{"formula": "interfacial Si hop in Si(110)/SiO2 (model D, path O-Si⁴⁺-O around site 29, θ(Si-O-Si) = 158°, 144°)", "xc": "r2SCAN (CP2K, relaxed)", "E_f (relative to the atom in c-Si) [eV]": 4.43, "energy change ΔE of the diffusion jump [eV]": -1.17}